When As substituting for S in Cu2ZnSiS2Te2 (C2) (1 in 8) is calculated with MACE-MPA-0 (machine-learned potential), the substitution energy is 1.0 eV.
When a Si dopant on a Sb site (SiSb) (next to 4 Ga) in orthorhombic Ga3AlPSb3 (Amm2, no. 38) (1/12 substitution) is calculated with DFT-r2SCAN, the substitution energy is 0.8 eV.
When V substituting for Nb (12-fold site) in Nb5As4 (I4/m) (1 in 15) is calculated with MACE-MPA-0 (machine-learned potential), the substitution energy is 0.4 eV.
We ran PBEsol+D3(BJ) on Br substituting for F in Rb2PbZnF6 (Fm-3m) (1 in 24) (remark: doubtful: it includes the strain energy of another functional's geometry) and found that its substitution energy is 2.7 eV.
When an As dopant on a Si site (AsSi) in rhombohedral Sc2SiTe (R-3m, no. 166) (1/7 substitution) is calculated with DFT-r2SCAN, the substitution energy is -2.1 eV.
When a Cr dopant on a Nb site (CrNb) in trigonal niobium monosulfide (NbS) (P3m1, no. 156) (1/18 substitution) is calculated with DFT-HSE06, the substitution energy is 0.6 eV.
We ran DFT-PBEsol on Se substituting for Sb in Al8PAs6Sb (Pmm2) (1 in 4) (remark: doubtful) and found that its substitution energy is -0.7 eV.
When a Pd dopant on an Ag site (PdAg) in monoclinic SrAgZn2In (C2, no. 5) (1/5 substitution) is calculated with DFT-HSE06, the substitution energy is -1.0 eV.
We ran DFT-r2SCAN on Lu substituting for Y in Y2Pt9Sb (P4/mmm) (1 in 4) and found that its substitution energy is -0.3 eV.
We ran DFT-HSE06 on an Al dopant on a Ga site (AlGa) in monoclinic Ca2IrGaO6 (C2/m, no. 12) (1/4 substitution) and found that its substitution energy is -2.9 eV.
When a Cl dopant on a Se site (ClSe) (site 3 of 3) in a sheet of In4Se3S (1/12 substitution) is calculated with vdW-DF3-opt2 (remark: doubtful: it includes the strain energy of another functional's geometry), the substitution energy is 0.1 eV.
When a S dopant on a N site (SN) (site 2 of 2) in triclinic Ta2WCN2 (P1, no. 1) (1/12 substitution) is calculated with r²SCAN+rVV10 (remark: doubtful: it includes the strain energy of another functional's geometry), the substitution energy is 3.4 eV.
When P substituting for Se in Ta3ReS6Se2 (Cm) (1 in 4) is calculated with r²SCAN+D3(BJ), the substitution energy is 1.5 eV.
When a Li dopant on an Ag site (LiAg) in monoclinic Ca3Ag2Zn (C2/m, no. 12) (1/8 substitution) is calculated with PET-MAD-S 1.6 (machine-learned potential), the substitution energy is 0.5 eV.
We ran r²SCAN+SOC on an Al dopant on a Zn site (AlZn) (next to 2 Zn) in triclinic Sr3Zn3Ga (P-1, no. 2) (1/12 substitution) (remark: doubtful: it includes the strain energy of another functional's geometry) and found that its substitution energy is 0.0 eV.
When an In dopant on an Al site (InAl) (next to 8 Al and 4 Cu) in monoclinic CuAl7 (Cm, no. 8) (1/42 substitution) is calculated with DFT-PBEsol, the substitution energy is 0.6 eV.
We ran optPBE-vdW on a Sb dopant on a Ge site (SbGe) (6-fold site) in monoclinic Ca3Mg4Ge4 (C2/m, no. 12) (1/12 substitution) (remark: doubtful: it includes the strain energy of another functional's geometry) and found that its substitution energy is 0.0 eV.
When V substituting for Si in monoclinic Cu2SiS3 (Cc) (1 in 6) is calculated with DFT-r2SCAN, the substitution energy is -0.9 eV.
When an In dopant on a Ti site (InTi) (6-fold site) in hexagonal titanium monoxide (TiO) (P-62m, no. 189) (1/18 substitution) is calculated with DFT-r2SCAN, the substitution energy is 5.4 eV.
When a Li dopant on a Cu site (LiCu) (site 2 of 2) in tetragonal Zr2PdNiCu2In2 (P-4m2, no. 115) (1/8 substitution) is calculated with DFT-PBEsol, the substitution energy is -0.3 eV.
We ran DFT-r2SCAN on Na substituting for Ge in A15 Nb3Ge (Pm-3n) (1 in 8) and found that its substitution energy is 4.6 eV.
We ran DFT (LDA) on an As dopant on an Al site (AsAl) in hexagonal aluminum diboride (AlB2) (P6/mmm, no. 191) (1/18 substitution) (remark: doubtful: it includes the strain energy of another functional's geometry) and found that its substitution energy is 3.2 eV.
We ran MS-B86bl on an As dopant on an O site (AsO) (site 2 of 3) in monoclinic WPO5 (C2/c, no. 15) (1/20 substitution) (remark: doubtful: it includes the strain energy of another functional's geometry) and found that its substitution energy is 4.8 eV.
When a Bi dopant on a Cu site (BiCu) in cubic Pt7Cu (Fm-3m, no. 225) (1/4 substitution) is calculated with r²SCAN+rVV10+SOC (remark: doubtful: it includes the strain energy of another functional's geometry), the substitution energy is 0.8 eV.